Formula & Symmetry & Case & Functional & Remark & Result \\
\hline
tetragonal MgTaN$_{2}$ & I4$_{1}$/amd & - & HSE06 & - & density of states within about 0.2 eV of the Fermi level 0.168 states/eV per atom \\
rhombohedral perovskite potassium niobate & - & under +4.5% shear between [11$\bar{2}$0] and [1$\bar{1}$00] & optB86b-vdW & - & calculated band gap 1.83 eV \\
monoclinic scandium vanadate & P2/c & at a pressure of 3 GPa & r2SCAN & - & lowest optical phonon at the zone centre (negative if imaginary) 104.9 cm⁻¹; mean electronic relative permittivity 6.070; long-wavelength refractive index (mean over directions) 2.464 \\
HfNiP & P-6m2 & +2.4% biaxial strain in the (0001) plane, other dimensions held & PBEsol & - & lowest optical phonon at the zone centre (negative if imaginary) 126.0 cm⁻¹ \\
orthorhombic Nb$_{2}$Mo$_{4}$IrPt & Pmmm & - & rMS-RPBEl & - & calculated band gap 0.00 eV \\
hexagonal RbKNaSb & P6$_{3}$mc & - & LDA & without LO-TO splitting & highest zone-center phonon 158 cm⁻¹ \\
trigonal ZrTi$_{4}$HfN$_{6}$ & P3m1 & - & HSE12 & - & density of states within about 0.4 eV of the Fermi level 0.293 states/eV per atom \\
ordered Rb$_{0.25}$K$_{0.75}$NaS & I4mm, No. 107 & - & r2SCAN & - & calculated band gap 3.06 eV \\